{"formula": "interstitial O in non-crystalline In-Ga oxide of metal ratio In:Ga = 1:1", "case": "site where the defect resides as a peroxide in charge state 0, first O coordinated by In (2.26, 2.31, 2.41 Å), second O by In (2.16, 2.30 Å), Fermi level at the conduction band minimum, relative to ½O2", "xc": "r2SCAN meta-GGA", "remark": "a learned potential made the glass; not checked against measurements, and a related check on crystals missed; a single hole may be bound too weakly; one site in one model; a lower form of another sort isn't counted", "formation energy (charge -1) [eV]": 0.12}
{"formula": "a-InGaZnO (In:Ga:Zn = 5:1:6)", "case": "O atom (bonded to 3 In and 1 Zn at 2.09 to 2.20 Å), defect-free, melt-quenched sample 7", "xc": "LAK on r2SCAN geometries", "remark": "such values missed their lab check; a learned potential made the glass", "quadrupole coupling C_Q of ¹⁷O [MHz]": -2.88}
{"formula": "α-quartz SiO2", "sg": "#154", "case": "Al-Ge pair (Al_Si–Ge_Si), spin-polarized, total moment 2 μB at charge state +1 and 1 μB at charge state 0, not the lowest-energy structure but a metastable one at charge state +1", "xc": "r2SCAN meta-GGA", "remark": "the pair isn't bound at some charges; one charge would lose its carrier to a band; depends on the cell's size; such barriers missed their lab check, and real ones can be far lower", "classical capture barrier from the configuration-coordinate curves (hole capture at charge 0) [eV]": 0.23}
{"formula": "baddeleyite (ZrO2)", "case": "C-Sc pair (C_O–Sc_Zr), charge +1, spin 1, on the O site with 3 Zr at a mean 2.09 Å, about C1 symmetry, nucleus: Sc with 6 O at 2.03 to 2.22 Å and 1 C at 2.37 Å, part of the defect, 2.37 Å from the atom with the most spin", "xc": "r2SCAN on HSE06 geometries", "remark": "not checked against measurements; the sign means little, as η is near 1", "quadrupole coupling eQVzz/h of ⁴⁵Sc [MHz]": 15.4}
{"formula": "surface reaction Si3H8* → SiH3SiH2SiH2* + H* on the (110) face of CsCl-type RuSi with mixed Ru–Si termination and 2.1 preadsorbed C(CH2)3 per nm²", "case": "0.97 nm² cell, tmm: trimethylenemethane", "xc": "rev-vdW-DF2", "remark": "this method missed its lab check on clean surfaces' barriers", "energy of the transition state relative to the gas-phase reactant [eV]": -2.44, "energy of the transition state less that on the clean surface, both relative to the gas [eV]": 0.68}
{"formula": "HfO2", "sg": "Pca21", "case": "F on O's site next to Ti on Hf's site, charge -1, spin 1, on the O site with 3 Hf at a mean 2.10 Å, about C1 symmetry", "xc": "HSE06 hybrid DFT", "remark": "the electron may be partly the host's own", "net spin on all the F atoms [electrons]": 0.04, "net spin on all the Hf atoms [electrons]": 0.07, "net spin on all the O atoms [electrons]": 0.22, "net spin on all the Ti atoms [electrons]": 1.68}
{"formula": "gaseous SeF", "case": "name: selenium monofluoride", "xc": "binary-encounter-Bethe (BEB) theory on G0W0 levels//ωB97X-D3(BJ)", "remark": "not checked against measurements", "total electron-impact ionization cross section at 10 eV [Å²]": 0.0239, "total electron-impact ionization cross section at 12 eV [Å²]": 0.370, "total electron-impact ionization cross section at 15 eV [Å²]": 0.960, "total electron-impact ionization cross section at 20 eV [Å²]": 1.99, "total electron-impact ionization cross section at 30 eV [Å²]": 3.52, "total electron-impact ionization cross section at 50 eV [Å²]": 4.79}
{"formula": "bare anatase TiO2(101)", "case": "C atom (in C9H21O3Ti; bonded to H, O and 2 C; C-O 1.41 Å, C-C 1.52 Å) of the adsorbed product of the step Ti(OiPr)4 → Ti(OiPr)3* + OiPr*, coverage 0.86 per nm²", "xc": "HSE06 ΔSCF on r2SCAN+rVV10 geometries", "remark": "not checked against measurements; the product may have lower forms", "core-level C 1s binding-energy shift (relative to C bonded to H, O and 2 C in gaseous Ti(OiPr)4) [eV]": 0.80}
{"formula": "amorphous ternary oxide containing indium and gallium in a mole ratio of 1 to 5", "case": "O atom (bonded to 2 In and 1 Ga; 3.91 Å from the defect) at an O vacancy (charge 0; the missing O was bonded to 3 Ga; nearest metals Ga at 1.5 Å, Ga at 2.0 Å, Ga at 2.1 Å, In at 3.5 Å and Ga at 3.7 Å)", "xc": "LAK on r2SCAN geometries", "remark": "such values missed their lab check; a learned potential made the glass", "quadrupole coupling C_Q of ¹⁷O [MHz]": 3.71}
{"formula": "amorphous HfO2/monolayer WS2 stack", "case": "Hf atom (bonded to 5 O at 2.07 to 2.17 Å and 1 Hf at 3.42 Å; 1.9 Å from the defect's centre; 5.0 Å into the amorphous HfO2 from the interface) at an O vacancy (charge 0; 3.2 Å into the amorphous HfO2 from the interface) in a stack", "xc": "PBEsol ΔSCF on HSE06+D3(BJ) geometries", "remark": "atoms' shifts narrowly missed their lab check; one small model of the interface; the frozen core made Hf's shifts 21% too large in test molecules", "core-level Hf 4f binding-energy shift (relative to the same atom without the defect) [eV]": -0.31, "initial-state part of the Hf 4f shift (relative to the same atom without the defect) [eV]": 0.20, "final-state (screening) part of the Hf 4f shift (relative to the same atom without the defect) [eV]": -0.51}
{"formula": "tetragonal Hf1 O4 Si1", "sg": "#141", "case": "Se-for-O substitution (Se_O)", "xc": "HSE06 hybrid DFT", "remark": "a charge may not be stable; the host's gap may be too narrow", "transition level above valence band (+2/+1) [eV]": 1.98, "transition level below conduction band (+2/+1) [eV]": 5.26, "transition level above valence band (+1/0) [eV]": 2.15, "transition level below conduction band (+1/0) [eV]": 5.09}
{"formula": "trigonal C1 Ta2", "sg": "#164", "case": "Cr diffusion by exchange with a vacancy, substitutional on the Ta site, paired with a Ta vacancy, chemical potentials limited by the elemental phases or spontaneous vacancy formation, competing compounds neglected", "xc": "RPBE on r2SCAN geometries", "remark": "the same calculation in r2SCAN missed its lab check; diffusion in real samples may be far faster", "activation energy of diffusion with equilibrium vacancies (Ta-rich) [eV]": 7.93, "activation energy of diffusion with equilibrium vacancies (C-rich) [eV]": 6.94}
{"formula": "cubic Al1 Pt1", "sg": "#198", "case": "free-standing (100) slab, 0.73 nm thick,, 6 atomic planes, top and bottom Al/Pt-terminated and truncated 0.92 Å above the next Al/Pt plane, ordered N adatoms on the top face at a coverage of 4.2 nm⁻², 300 K, in-plane transport along the less conducting <100> axis", "xc": "r2SCAN meta-GGA", "remark": "not checked against measurements; the adsorbed layer is unstable against desorbing as molecules", "ballistic conductance per width [G₀/nm]": 2.98, "ballistic conductance per cross-sectional area [×10¹⁵ S/m²]": 0.316, "ratio to the bulk's ballistic conductance per area": 1.56, "ratio to the bulk's conductivity (at the same constant relaxation time)": 1.06, "ratio to the clean film's ballistic conductance (along the same crystal direction)": 0.679}
{"formula": "SiH3CH3_ad → CH3_ad + SiH3_ad on Ta-precovered TaSi2(10-12) (Si-term., 17.7 Ta_ad/nm²)", "case": "slab area 1.53 × 10⁻¹⁴ cm² per cell", "xc": "optB88-vdW//rev-vdW-DF2", "remark": "the same calculation in rev-vdW-DF2 missed its lab check on clean surfaces' barriers; it may split as it lands; the layer has a lower arrangement that the search missed; the barrier may be too high, as the path starts above the reactants' lowest state", "activation barrier from the adsorbed reactant [eV]": 0.74}
{"formula": "hexagonal La2O3", "case": "Ge-Ge pair (Ge_La–Ge_La), charge -1, spin 1/2, about C1 symmetry, nucleus: Ge with 3 O at 1.93 to 1.97 Å, part of the defect, 4.18 Å from the atom with the most spin", "xc": "PBEsol on HSE06 geometries", "remark": "this charge is never the stable one", "quadrupole coupling eQVzz/h of ⁷³Ge [MHz]": 56.3, "net spin on the atom (in its Voronoi cell) [electrons]": 0.000}
{"formula": "Pca2₁ Hf0.5Zr0.5O2 with Mg on 3.12% and W on 3.12% of the cation sites", "case": "at zero stress, one Hf15Zr15MgWO64 SQS realization, spatially uniform switching, roles of polar and spacer layers exchanged", "xc": "DFT-LDA", "remark": "not checked against measurements", "energy of the reversed state relative to the start, with the dopants left in place [meV per formula unit]": -0.8, "spontaneous polarization (half the charge switched along c) [μC/cm²]": 56.0}
{"formula": "In–O bond cleavage in InCl2(H2O)-OIn(OH)2(H2O) (a cluster model of In2O3) by H3PO4 in aqueous solution", "case": "microsolvated by 3 extra waters, 1 mol/L etchant, metal binds the entering ligand first", "xc": "LC-ωPBE-D3(BJ)/SMD//B3LYP-D4", "remark": "this method missed its lab check; includes the metal's uptake of water; the metal may hold too few waters; forms with a further bridge, which can be much lower, were left out", "Gibbs energy of the reactant complex relative to the separated reactants (25 °C) [kJ/mol]": -51.3, "Gibbs energy of the intermediate relative to the separated reactants (with the bond whole and a new group other than water on the metal, 25 °C) [kJ/mol]": -90.3, "Gibbs energy of the second transition state relative to the separated reactants (In-O breaks and H transfer, 25 °C) [kJ/mol]": -57.9, "Gibbs energy of the product complex relative to the separated reactants (25 °C) [kJ/mol]": -71.9}
{"formula": "Si(100)-(2×1) with H-saturated dimers (1 H on each dimer Si)", "case": "one impact of a neutral 5 eV H atom, normal incidence aimed 1.92 Å from one Si and 0.14 Å from another, these lying 1.2 Å and 2.5 Å below the top respectively, slab at 0 K", "xc": "r2SCAN molecular dynamics", "remark": "not checked against measurements; one trajectory, not a mean", "kinetic energy of the reflected H [eV]": 4.09, "share of its energy that the reflected H keeps [%]": 81.7, "exit angle of the reflected H (from the normal) [degrees]": 23, "scattering angle of the reflected H (from its incident direction) [degrees]": 157}
{"formula": "cubic Al1 Sc1", "sg": "#221", "case": "Ni diffusion by exchange with a vacancy, on the Al sublattice, in a pair with one Al vacancy", "xc": "PBEsol on r2SCAN geometries", "remark": "not checked against measurements", "solute-vacancy binding energy (positive if they attract) [eV]": 0.22}
{"formula": "the reaction AlCl3* → AlCl2* + Cl* on Al-terminated Al3Ta(110) precovered with 8.6 CH3 per nm²", "case": "1.4 nm² cell", "xc": "optB88-vdW//rev-vdW-DF2", "remark": "the same calculation in rev-vdW-DF2 missed its lab check on clean surfaces' barriers; the layer has a lower arrangement that the search missed; any barrier to entering the layer is left out; no saddle was found on the path", "energy of the proposed path's top relative to the gas-phase reactant [eV]": 1.14}
{"formula": "SiH2I adsorbed at Ni/Si-terminated NiSi(111) with 1.9 nm⁻² of pre-adsorbed Me-amd", "case": "1.54 nm² cell, Me-amd: N,N'-dimethylacetamidinate", "xc": "RPBE//rev-vdW-DF2", "remark": "the same calculation in rev-vdW-DF2 missed its lab check on clean surfaces; the layer rearranges into a higher form than its reference, and a lower one may exist; the search may have missed a lower arrangement of the layer", "formation energy (against SiH4(g), HI(g) and H2(g)) [eV]": -0.89}
{"formula": "bare Ru(0001)", "case": "band of the C-C stretch of CH bonded to two C and Ru (mixed with the bend of CH bonded to two C and Ru; the 5th highest in wavenumber of 5 such; one mode per cell) at the reacting site after the step RuCp2 → Ru(C5H5)* + C5H5*, 1.0 nm² cell", "xc": "rev-vdW-DF2", "remark": "not checked against measurements; the product may have lower forms", "infrared intensity (per cell, field normal to the surface) [km/mol]": 0.0}
{"formula": "cubic Ni3 Si1", "sg": "#221", "case": "S bound to the Si vacancy, S coordinated by 12 Ni, vacancy formation energy included, S referenced to S2 gas and removed Si to elemental Si", "xc": "RPBE on rescaled r2SCAN geometries", "remark": "not checked against measurements", "solution energy (without zero-point energy) [eV]": 2.03, "solution energy (with zero-point energy from r2SCAN) [eV]": 2.03}
{"formula": "amorphous-phase Ga2O3", "case": "Ga atom (bonded to 5 O at 1.82 to 2.15 Å), defect-free, melt-quenched sample 6", "xc": "r2SCAN with semicore states", "remark": "such values missed their lab check; a learned potential made the glass", "quadrupole coupling C_Q of ⁷¹Ga [MHz]": -23.0}
{"formula": "zinc-blende ZnS", "case": "interstitial Co atom (Co_i), chemical potentials referenced to the elemental phases", "xc": "r2SCAN with HSE06 band edges", "remark": "a lower state may be missing; not checked against measurements", "formation energy with Fermi level in mid gap [eV]": 2.02, "most stable charge with Fermi level in mid gap [e]": 1}
{"formula": "a-InGaZnO4 (cooling rate 3 K/ps)", "case": "O atom (bonded to 2 In, 1 Ga and 1 Zn; 3.41 Å from the defect) at interstitial H (charge +1; as a hydroxyl; nearest metals Ga at 2.4 Å, Zn at 2.5 Å, In at 2.6 Å, In at 3.1 Å and Zn at 3.1 Å)", "xc": "HSE06 on r2SCAN geometries", "remark": "such values missed their lab check; a learned potential made the glass", "quadrupole coupling C_Q of ¹⁷O [MHz]": 1.60}
{"formula": "3C-SiC", "case": "Cl-for-C substitution (Cl_C), overall spin moment 0 μB when the defect charge is +3, 1 μB when it is +2", "xc": "HSE06 hybrid DFT", "remark": "such values missed their lab check", "relaxation energy (charge +3, from the geometry of charge +2) [eV]": 0.13, "Huang Rhys factor (charge +3, from the geometry of charge +2)": 1.4, "effective phonon energy (charge +3, along the +3/+2 configuration coordinate) [meV]": 71, "relaxation energy (charge +2, from the geometry of charge +3) [eV]": 0.13, "Huang Rhys factor (charge +2, from the geometry of charge +3)": 1.4, "effective phonon energy (charge +2, along the +3/+2 configuration coordinate) [meV]": 69}
{"formula": "orthorhombic Ir1 Si1", "sg": "#62", "case": "vanadium-for-Ir substitution, element-rich limits at μ_i = μ_i(pure element) or where a vacancy formation energy reaches zero, other compounds neglected", "xc": "PBEsol on r2SCAN geometries", "remark": "not checked against measurements", "solution energy (Ir-rich, V from bulk V) [eV]": 0.74, "solution energy (Si-rich, V from bulk V) [eV]": -0.71}
{"formula": "wurtzite GaN", "sg": "#186", "case": "As-H pair (As_N–H_i), q = 0, S = 1/2, approximate Cs symmetry", "xc": "PBEsol on HSE06 geometries", "remark": "this charge is never the stable one", "net spin on all the As atoms [electrons]": 0.01, "net spin on all the Ga atoms [electrons]": 0.33, "net spin on all the H atoms [electrons]": 0.20, "net spin on all the N atoms [electrons]": 0.47}
{"formula": "AuAl2", "sg": "Fm-3m", "case": "dissolved La, rich limits set by the pure elements or spontaneous vacancies, ignoring other compounds", "xc": "r2SCAN meta-GGA", "remark": "this method missed its lab check; this route is in doubt", "equilibrium activation energy of diffusion by Al vacancies, from its most stable site (Au-rich) [eV]": 0.77, "equilibrium activation energy of diffusion by Al vacancies, from its most stable site (Al-rich) [eV]": 1.49}
{"formula": "w-AlN", "case": "Mg-Zr pair (Mg_Al–Zr_Al), defect charge of 0", "xc": "r2SCAN meta-GGA", "Bader charge of N (one atom 3.5 Å from the defect's centre) [e]": -2.22, "Bader charge of Al (one atom 3.7 Å from the defect's centre) [e]": 2.40, "Bader charge of Al (mean over 2 atoms 4.1 Å from the defect's centre) [e]": 2.40, "Bader charge of N (one atom 4.3 Å from the defect's centre) [e]": -2.40, "Bader charge of Al (mean over 2 atoms 4.3 Å from the defect's centre) [e]": 2.40}
{"formula": "cubic ZnTe", "case": "Si-for-Te substitution (Si_Te), defect charge of -2", "xc": "DFT (PBEsol)", "remark": "its small supercell probably lowers the symmetry", "on-site force constant of Si (softest direction) [eV/Å²]": 11.3, "on-site force constant of Si (intermediate direction) [eV/Å²]": 11.4, "on-site force constant of Si (stiffest direction) [eV/Å²]": 11.4}